DFT results

SiH3SiH2 adsorbed on Ru(10-15) precovered with 5.9 Si per nm², 1.35 nm² cell by rev-vdW-DF2 (remark: this method missed its lab check on clean surfaces; an adsorbate has partly split; an adsorbed state may be short-lived; the clean surface was searched harder than the layer) → change in adsorption energy relative to the clean surface (positive = weaker binding) 0.39 eV
COOH on Cp-precovered Mo(321) (2.4 Cp/nm²), 1.67 nm² cell by r²SCAN+rVV10//rev-vdW-DF2 (remark: the same calculation in rev-vdW-DF2 missed its lab check on clean surfaces; the layer has a lower arrangement that the search missed; the clean surface's cell may differ in width) → change in adsorption energy relative to the clean surface (positive = weaker binding) 0.33 eV
AlH3(N(CH3)3) adsorbed on Ir(111) precovered with 3.1 acac per nm², 1.61 nm² cell, acac: acetylacetonate by rev-vdW-DF2 (remark: this method missed its lab check on clean surfaces; a bond is so stretched that an adsorbate may be little more than its pieces; the layer rearranges into a higher form than its reference, and a lower one may exist; an adsorbed state may be short-lived; it may split as it lands; the layer has a lower arrangement that the search missed; the search may have missed a lower arrangement of the layer; the clean surface's cell may differ in width) → change in adsorption energy relative to the clean surface (positive = weaker binding) 0.97 eV
CH3CH(CH3)OH on Cp-precovered Rh(111) (1.9 Cp/nm²), 1.57 nm² cell by RPBE//rev-vdW-DF2 (remark: the same calculation in rev-vdW-DF2 missed its lab check on clean surfaces; the clean surface's cell may differ in width) → change in adsorption energy relative to the clean surface (positive = weaker binding) 0.23 eV